Calculated properties

[PBEsol + Boltzmann transport with a constant mean free path] Ca3Al2Ge2 (Immm), r2SCAN structure, axes a < b < c (remark: the same calculation in r2SCAN missed its lab check; so anisotropic that a polycrystal's value can lie far from the mean): apparent carrier density from the size of the mean Hall coefficient at 295 K = 2.78 ×10²² cm⁻³, Hall mobility at 295 K per nm of mean free path = 0.596 cm²/(V s)
[r²SCAN] Cu (Fm-3m), free-standing (111) slab, 0.62 nm thick,, slab of 3 atomic layers, ordered N adlayer (9 atoms/nm²) on the top surface, 300 K, transport along [10-1], projected onto atomic spheres (remark: the adsorbed layer is unstable against desorbing as molecules): share of the ballistic conductance (on the adsorbed N) = 15.4 %, share of the ballistic conductance (layer 1 from the top) = 27.6 %, share of the ballistic conductance (layer 2 from the top) = 25.8 %, share of the ballistic conductance (layer 3 from the top) = 31.2 %
[HSE06 ΔSCF on r2SCAN+rVV10 geometries] hydroxylated (-111) surface of monoclinic HfO2 with 2.3 terminal and 2.3 bridging OH groups per nm², C atom (in C6H18HfN3; bonded to 3 H and N; one of 6 alike) of reacted Hf(NMe2)4 (split into C6H18HfN3 (on Hf and O) and C2H7N (with H from the slab, with no bond to the surface)), adsorption density 0.76 nm⁻² (remark: not checked against measurements; other products may be lower): core-level C 1s binding-energy shift (relative to C bonded to 3 H and N in gaseous Hf(NMe2)4) = -0.21 eV
[transition-state theory on r2SCAN+rVV10] amorphous SiO2 with 4.1 OH per nm², tricarbonyl(trimethylenemethane)ruthenium adsorbed on a full inhibitor layer of butyltrihydroxysilane (bound by Si(nBu)(OH)3 + H* → SiC4H11O2* + H2O; 2.8 per nm²), less one molecule per cell,, 1.45 nm² cell (remark: not checked against measurements; one patch of a glass that a learned potential made; the slab has a lower form; with estimated vibrations): Arrhenius activation energy of molecular desorption (250 °C) = 0.54 eV, log10 of the prefactor of molecular desorption in s⁻¹ (250 °C) = 17.6, log10 of the rate constant of molecular desorption in s⁻¹ (150 °C) = 11.0, log10 of the rate constant of molecular desorption in s⁻¹ (250 °C) = 12.3
[optB88-vdW//r2SCAN+rVV10] bare tungsten(110), reaction MoCl5 → MoCl4* + Cl* at a full inhibitor layer of 2,2,6,6-tetramethyl-3,5-heptanedione (enol) (bound by Hthd → C11H19O2* + ½ H2; 1.3 per nm²), simulation cell cross-section 1.48 nm² (remark: not checked against measurements; other bonds change too): reaction energy (from the separated reactants to the adsorbed products) = -4.33 eV
[rev-vdW-DF2] surface reaction cyclo[CH(SiCl3)CHCHCHCH]* → cyclo[CH(SiCl2)CHCHCHCH]* + Cl* over the Si-terminated (110) plane of Mo3Si (remark: not checked against measurements): reaction energy (each species adsorbed separately) = -1.55 eV
[r2SCAN ΔSCF on r2SCAN+rVV10 geometries] amorphous Al2O3 with 7.2 F per nm², N atom (bonded to N and O) of intact adsorbed N2O, coverage 0.90 per nm² (remark: its lab check passed, but had no case like this; one small patch, and a learned potential made the glass; the surface is metastable, as it has a lower form; less sure, as electrons probably drifted into a level that the hole pulls down): core-level N 1s binding energy (from the vacuum level of the adsorbate-free surface, calibrated to one measured line) = 412.94 eV
[ωB97X-D3(BJ)] gaseous BH(NEtMe), name: (ethylmethylamido)hydridoboron: B-H distance (center to ligand) = 1.202 Å, B-N distance = 1.377 Å, H-B-N angle = 125 degrees
[r²SCAN] asymmetric Σ3 [1-10] tilt boundary joining the (55-4) and (-1-18) planes of two body-centred cubic niobium grains: radius of the largest interstitial hole, to the nearest nucleus = 2.00 Å
[PBE0-D3(BJ)] the gas-phase reaction Pt(MeCp)(CH3)3 → Pt(MeCp)(CH2)(CH3) + CH4 (remark: not checked against measurements): reaction enthalpy at 298 K = 90.2 kJ/mol, reaction entropy at 298 K and 1 bar = 132 J/(mol K)
[PBEsol (partly with r2SCAN force constants) + T-matrix and Boltzmann transport] ZnInGaO4 (R3m), Li on Zn's site, ordered model, charge -1, no free-carrier scattering, 1e20 defects/cm³, averaged over directions (remark: the same calculation in r2SCAN missed its lab check on dopants that give free carriers; the defect's scattering is probably a little low; the real, disordered material conducts heat much less well): lattice thermal conductivity at 200 K = 34.9 W/(m K), lattice thermal conductivity at 400 K = 15.0 W/(m K), lattice thermal conductivity at 600 K = 9.51 W/(m K)
[HSE06 on r2SCAN geometries] amorphous In-Zn mixed oxide with a molar In-to-Zn ratio of 1:1, O atom (bonded to 2 In and 2 Zn; 3.31 Å from the defect) at an O vacancy (charge +2; the missing O was bonded to 1 In and 3 Zn; nearest metals Zn at 1.9 Å, In at 2.1 Å, Zn at 2.2 Å, Zn at 3.1 Å and Zn at 3.2 Å) (remark: such values missed their lab check; a learned potential made the glass): quadrupole coupling C_Q of ¹⁷O = 3.68 MHz
[scalar-relativistic r2SCAN] an isolated pair of neutral Pd and Ir atoms, lowest electronic state found, the interaction energy over the bare nuclei's repulsion (remark: not checked against measurements): screening function (0.4 Å apart) = 0.0622, screening function (0.45 Å apart) = 0.0485, screening function (0.5 Å apart) = 0.0383, screening function (0.6 Å apart) = 0.0250, screening function (0.7 Å apart) = 0.0167, screening function (0.8 Å apart) = 0.0111
[ωB97M-V/C-PCM//B3LYP-D4] the aqueous reaction HF + SiH2(OH)(OSiH3) → SiH2F(OH) + SiH3(OH), undissociated molecules at 1 mol/L in pure water, no explicit solvent (remark: checked against only a few measurements): Gibbs energy of reaction at 25 °C = -25.6 kJ/mol
[harmonic transition-state theory on RPBE//rev-vdW-DF2] Mo(NH2)(HF)F* → Mo(NH2)F* + HF* on the Mo/N-terminated β-Mo2N(001) surface: log10 of the forward rate constant in s⁻¹ (200 °C) = 12.1, log10 of the forward rate constant in s⁻¹ (300 °C) = 12.3, log10 of the forward rate constant in s⁻¹ (400 °C) = 12.5, log10 of the backward rate constant in s⁻¹ (300 °C, per site at unit coverages) = 13.1
[CCSD(T)//ωB97X-D3(BJ)] gas-phase dissociative electron attachment e⁻ + SiMe(OMe)2 → SiMe(OMe) + OCH3⁻ (remark: not checked against measurements): thermochemical threshold energy at 0 K = 1.80 eV
[ωB97M-V//ωB97X-D3(BJ)] reaction Pd(OH)2(g) + e⁻ → Pd(OH)(g) + OH⁻(g) (remark: not checked against measurements): thermochemical threshold energy at 0 K = 0.62 eV
[r2SCAN+rVV10] Mo/o-Hf0.5Zr0.5O2/Mo stack in short circuit ((001)-oriented Pca2_1 film, (110)-oriented metal), 8 cation planes thick, ordered alloy, bcc Mo strained to fit the film, abrupt single-domain model, polarization counted from cubic fluorite, with W in place of all the outermost cations and 1 O added for each outermost cation at its top interface, polarized toward the top interface, planes counted from the interface that the polarization points away from (remark: not checked against measurements): density of states at the Fermi level in cation plane 1 = 0.090 per eV per cation, density of states at the Fermi level in cation plane 2 = 0.0053 per eV per cation, density of states at the Fermi level in cation plane 3 = 0.00027 per eV per cation, density of states at the Fermi level in cation plane 4 = 3.5e-05 per eV per cation, density of states at the Fermi level in cation plane 5 = 0.00020 per eV per cation, density of states at the Fermi level in cation plane 6 = 0.0024 per eV per cation
[GGA-PBEsol] pseudomorphic V film on Au(110) (remark: the same calculation in r2SCAN+rVV10 missed its lab check on wetting; a layer relaxed to another structure in this method): energy per atom to add monolayer 2 from the unstrained bulk metal = 0.40 eV, energy per atom to add monolayer 3 from the unstrained bulk metal = -0.16 eV
[RPA@PBEsol//r2SCAN+rVV10] MoOCl4 adsorbate on a hydroxylated TiO2(001) anatase surface with a terminal OH coverage of 4.7 per nm², non-dissociative adsorption, θ = 0.78 nm⁻² (remark: not checked against measurements; the real surface's reconstruction is left out): adsorption energy (negative if bound) = -1.04 eV
[r2SCAN with HSE06 band edges] FeSi-type RuSi, copper interstitial defect (remark: a lower state may be missing; this method missed its lab check): highest stable charge = 1 e, lowest stable charge = 0.00 e
[rev-vdW-DF2 on r2SCAN+rVV10 geometries] non-crystalline SiC hydrogenated to 42 at.% H (cell formula Si40C44H60), reaction Si-CH3 + NH3 → Si-NH2 + CH4 of one molecule with one Si-CH3 bond, at one typical 1.89 Å bond of the attacked SiC4 unit, leaving-group C attached to 3 H and 1 Si, its other bonds at 111°, 111° and 112° to this one (remark: not checked against measurements; the glass is a bond-switching model): energy of the molecule beside the bond before it reacts (relative to the free gas and the empty glass) = 0.55 eV
[HSE06 ΔSCF on r2SCAN geometries] rutile SnO2 (P42/mnm), fluorine replacing oxygen paired with a tin vacancy defect, charge -3, atom: F with 2 Sn at 2.04 to 2.08 Å, part of the defect (remark: such values missed their lab check, which had only other elements): core-level F 1s binding-energy shift (relative to F on O's site at charge +1) = -2.29 eV
[ωB97M-V//ωB97X-D3(BJ)] electron-impact polar dissociation of BH gas to H⁻ + B⁺ (remark: not checked against measurements): thermochemical threshold energy at 0 K = 11.03 eV